compound, space group, case, theory, result
h-boron nitride, P6₃/mmc, Wᵢ defect, r2SCAN+rVV10, "closest tungsten–nitrogen distance, charge state +3 2.26 Å; closest tungsten–nitrogen distance, charge state +2 2.26 Å; closest tungsten–nitrogen distance, charge state +1 2.29 Å; closest tungsten–boron distance, charge state 0 2.31 Å"
monoclinic ordered Sc₀.₁₂₅Al₀.₈₇₅N, Cm, "W(Al) defect, ordered compound, not a random alloy, Wyckoff site 2a, 4 × N at d_avg = 1.91 Å", r2SCAN meta-GGA, "closest tungsten–nitrogen distance, charge state +2 1.92 Å; W off-site displacement, q = +2 0.18 Å; closest tungsten–nitrogen distance, charge state +1 1.96 Å; W off-site displacement, q = +1 0.29 Å; closest tungsten–nitrogen distance, charge state -1 1.94 Å; W off-site displacement, q = -1 0.36 Å"
monoclinic YAl₃N₄, Cm, "W(Al) defect, ordered compound, not a random alloy, Wyckoff site 2a, 4 × N at d_avg = 1.96 Å", r2SCAN meta-GGA, "closest tungsten–nitrogen distance, charge state -1 2.01 Å; W off-site displacement, q = -1 0.59 Å"
monoclinic ordered Ga₀.₁₂₅Al₀.₈₇₅N, Cm, "Wᵢ defect, ordered alloy", DD-RSH-CAM, "closest tungsten–nitrogen distance, charge state 0 2.20 Å; closest tungsten–nitrogen distance, charge state -2 2.26 Å"
monoclinic ordered In₀.₁₂₅Al₀.₈₇₅N, Cm, "Wᵢ defect, ordered alloy", r2SCAN meta-GGA, "closest tungsten–nitrogen distance, charge state +6 1.82 Å; closest tungsten–nitrogen distance, charge state +5 1.81 Å; closest tungsten–nitrogen distance, charge state +2 2.12 Å; closest tungsten–nitrogen distance, charge state +1 2.24 Å; closest tungsten–nitrogen distance, charge state 0 1.88 Å"